Task: estimate the DFT (PBE) result for CaLu2ZrCu4 in R-3m (+0.75% uniaxial strain along [0001]).
Answer: N(E) within ~0.2 eV of EF 0.762 states/eV per atom, strain energy per atom 0.145 meV atom⁻¹ and stress along the uniaxial loading direction (positive for tension) 0.514 GPa

Task: estimate the DFT (PBE) result for Ta2Nb4C3 in C2/m (C2/m order with 44% unlike pairs).
Answer: N(E) within ~0.2 eV of EF 0.341 states/eV per atom

Q: What does DFT-LDA give for tungsten monosulfide in P-6m2 (on the lattice of NbS)?
A: The N(E) within ~0.2 eV of EF is 0.833 states/eV per atom and the mean carrier speed at the Fermi energy is 5.610 10⁵ m/s.

Q: What does DFT (PBE) give for Nb2CSi in Pmmn (on the lattice of Zr2CSi)?
A: The N(E) within ~0.2 eV of EF is 0.562 states/eV per atom.